Simulation summary

Mn3Ni [No. 69], substitutional Al impurity at the Ni site, 1/8 substitution; MACE-MPA-0 (machine-learned potential); substitutional energy -0.08 eV
Sc2Zn3In3 [No. 47], substitutional Lu impurity at the Sc site, 1/8 substitution; DFT (r2SCAN); substitutional energy 0.09 eV
A15 Ta3Sn, substitutional Ir impurity at the Sn site, 1/8 substitution; hybrid DFT (HSE06); substitutional energy -1.11 eV
Hf3Co2Cu3 [No. 157], substitutional Ir impurity at the Co site, 1/6 substitution; DFT (r2SCAN); substitutional energy -1.00 eV
Cd4ZnSe2Te3 [C2], I substituting for Te (site 3 of 3), 1 in 9; DFT (LDA) (remark: doubtful: it includes the strain energy of another functional's geometry); substitutional energy 0.52 eV
InGaZnO4 [R3m], Na substituting for In, 1 in 7; MACE-MPA-0 (machine-learned potential); substitutional energy 2.34 eV
W2As3 [No. 12], substitutional Ni impurity at the W site (6-fold site), 1/12 substitution; r2SCAN+rVV10 (remark: doubtful: it includes the strain energy of another functional's geometry); substitutional energy 0.59 eV
Hg2Zn2STe3 [No. 8], substitutional Al impurity at the Zn site (next to 4 Te), 1/8 substitution; r2SCAN+D3(BJ) (remark: doubtful: it includes the strain energy of another functional's geometry); substitutional energy 0.62 eV
Zr3Co2Ga4 [No. 174], substitutional Mn impurity at the Co site (next to 3 Ga and 6 Zr), 1/6 substitution; PET-OMat-S (machine-learned potential); substitutional energy 0.74 eV
UReB3 [No. 194], substitutional Y impurity at the U site, 1/6 substitution; LDA+SOC; substitutional energy 0.29 eV
tetragonal PdS, substitutional Bi impurity at the Pd site (site 3 of 3), 1/16 substitution; OFR2 (remark: doubtful: it includes the strain energy of another functional's geometry); substitutional energy 0.76 eV
ScSCl [No. 59], substitutional Ga impurity at the Sc site, 1/8 substitution; vdW-DF-cx (remark: doubtful: it includes the strain energy of another functional's geometry); substitutional energy 4.34 eV
Sc10Sb3As3 [No. 189], substitutional Sn impurity at the As site, 1/6 substitution; vdW-DF3-opt2 (remark: doubtful: it includes the strain energy of another functional's geometry); substitutional energy 1.03 eV
HfVS2Se2, substitutional Cr impurity at the vanadium site in a sheet, 1/6 substitution; hybrid DFT (HSE06); substitutional energy 0.84 eV
IrCuAl2 [No. 225], substitutional Pb impurity at the Al site, 1/16 substitution; DFT (r2SCAN) (remark: doubtful); substitutional energy 3.48 eV
1T'-TaTe2 [C2/m], Se substituting for Te (site 3 of 3), 1 in 18; HSE06+D3(BJ); substitutional energy -0.70 eV
Mg2Ir5GaB2 [No. 127], substitutional Au impurity at the Ir site (4-fold site), 1/20 substitution; DFT (PBEsol) (remark: doubtful); substitutional energy 1.37 eV
Ru2RhCo2Al5 [P1], Pt substituting for Co (14-fold site), 1 in 6; r2SCAN+rVV10; substitutional energy -1.52 eV
KBS2 [No. 167], substitutional Rb impurity at the K site, 1/6 substitution; DFT (r2SCAN); substitutional energy 0.01 eV
MgC2 [No. 136], substitutional Cd impurity at the Mg site, 1/16 substitution; DFT (LDA) (remark: doubtful: it includes the strain energy of another functional's geometry); substitutional energy 2.15 eV
Sc5Si3 [P63/mcm], Ba substituting for Sc (8-fold site), 1 in 20; hybrid DFT (HSE06); substitutional energy 3.51 eV
Mo3B2 [No. 127], substitutional Zr impurity at the Mo site (12-fold site), 1/18 substitution; DFT (r2SCAN) (remark: doubtful); substitutional energy 0.14 eV
L10 NbIr, substitutional Be impurity at the Ir site, 1/16 substitution; DFT (r2SCAN); substitutional energy 1.24 eV
SnGe5 [No. 8], substitutional As impurity at the Sn site, 1/6 substitution; r2SCAN+D3(BJ) (remark: doubtful: it includes the strain energy of another functional's geometry); substitutional energy 0.40 eV
corundum-type In2S3, substitutional Co impurity at the In site, 1/12 substitution; DFT (PBEsol); substitutional energy 1.17 eV
FeSi [No. 221], substitutional As impurity at the Fe site, 1/16 substitution; DFT (PBEsol); substitutional energy 5.42 eV
L10 NiFe [P4/mmm], Sb substituting for Fe, 1 in 16; r2SCAN+rVV10 (remark: doubtful: it includes the strain energy of another functional's geometry); substitutional energy 0.59 eV
KAgF6 [No. 166], substitutional Au impurity at the Ag site, 1/4 substitution; PBEsol+D3(BJ) (remark: doubtful: it includes the strain energy of another functional's geometry); substitutional energy -1.29 eV
Ga5As3Se3 [Pmm2], S substituting for As (site 1 of 2), 1 in 12; DFT (r2SCAN); substitutional energy 0.71 eV
Ti6Ru5Ir [No. 71], substitutional Hf impurity at the Ti site (next to 2 Ir and 6 Ru), 1/12 substitution; r2SCAN+rVV10 (remark: doubtful: it includes the strain energy of another functional's geometry); substitutional energy 0.24 eV
In3Al2As4Sb [C2], Mg substituting for Al (next to 4 As), 1 in 6; SevenNet-l3i5 (machine-learned potential); substitutional energy -0.31 eV
Zn3V2O8 [Cmce], P substituting for Zn (site 1 of 2), 1 in 6; N12; substitutional energy 2.32 eV